DFT results

We ran r²SCAN+rVV10 on GeS₂ in P4₂/nmc and found that its crystallographic density Dx is 3.42 g/cm^3 and its cohesive energy is 3.78 eV atom⁻¹. In experiments on GeS2 (orthorhombic, Fdd2), the density is 2.94 g/cm³ (single crystal). In experiments on GeS2 (phase not stated), the cohesive energy is 3.63 eV per atom (heats of formation).
We ran r2SCAN on L21 MnCo₂Si and found that its crystallographic density Dx is 7.66 g/cm^3, its ΔE vs. competing phases is -122 meV/atom, its cohesive energy is 4.83 eV atom⁻¹ and its DOS at the Fermi level is 0.28 per eV per atom.
When Ca₃LiSbO₆ in R-3c is calculated with r2SCAN, the crystallographic density Dx is 4.16 g/cm^3, the ΔE vs. competing phases is -18 meV/atom and the cohesive energy is 5.15 eV atom⁻¹.
When SrP₂N₄ in P2₁ is calculated with r2SCAN, the crystallographic density Dx is 3.98 g/cm^3, the ΔE vs. competing phases is 34 meV/atom and the cohesive energy is 4.98 eV atom⁻¹.
We ran r2SCAN on NiMn₂Ge₂ in P-6m2 and found that its crystallographic density Dx is 7.06 g/cm^3, its cohesive energy is 4.01 eV atom⁻¹ and its DOS at the Fermi level is 0.155 per eV per atom.
We ran r2SCAN on Ba2Br4·H2O in Pmm2 and found that its crystallographic density Dx is 4.27 g/cm^3, its ΔE vs. competing phases is 70 meV/atom and its cohesive energy is 3.87 eV atom⁻¹.
We ran r2SCAN on Li4Ni5O7 in P-3m1 and found that its crystallographic density Dx is 5.28 g/cm^3 and its cohesive energy is 4.55 eV atom⁻¹.
When U₂HgO₇ in C2/m is calculated with r²SCAN+rVV10, the crystallographic density Dx is 9.92 g/cm^3, the ΔE vs. competing phases is 12 meV/atom and the cohesive energy is 5.94 eV atom⁻¹.
We ran r2SCAN on Na3GaF6 in R3 and found that its crystallographic density Dx is 3.35 g/cm^3, its ΔE vs. competing phases is 12 meV/atom and its cohesive energy is 4.15 eV atom⁻¹.
We ran r2SCAN on BiRb₂F₅ in Cmcm and found that its crystallographic density Dx is 5.12 g/cm^3, its ΔE vs. competing phases is 24 meV/atom and its cohesive energy is 3.82 eV atom⁻¹.
When NbBa₂RbO₅ in I4/mcm is calculated with r2SCAN, the crystallographic density Dx is 5.16 g/cm^3 and the cohesive energy is 5.61 eV atom⁻¹.
When Ni₂TbSi₂ in I4/mmm is calculated with r2SCAN, the crystallographic density Dx is 7.45 g/cm^3, the ΔE vs. competing phases is -58 meV/atom and the DOS at the Fermi level is 0.59 per eV per atom.
When YRu2P2 in I4/mmm is calculated with PBEsol, the crystallographic density Dx is 7.69 g/cm^3 and the DOS at the Fermi level is 0.37 per eV per atom.
When O3-ScNaO₂ is calculated with r2SCAN, the crystallographic density Dx is 3.57 g/cm^3, the ΔE vs. competing phases is -195 meV/atom and the cohesive energy is 5.81 eV atom⁻¹.
When ordered Ba₀.₅Sr₀.₅Pt in Pmmn is calculated with r²SCAN+rVV10, the crystallographic density Dx is 9.32 g/cm^3, the ΔE vs. competing phases is 41 meV/atom, the cohesive energy is 4.91 eV atom⁻¹ and the DOS at the Fermi level is 0.10 per eV per atom.
When Ti₅Ge₃ in P6₃/mcm is calculated with r2SCAN, the crystallographic density Dx is 5.92 g/cm^3, the ΔE vs. competing phases is -44 meV/atom, the cohesive energy is 5.13 eV atom⁻¹ and the DOS at the Fermi level is 0.55 per eV per atom.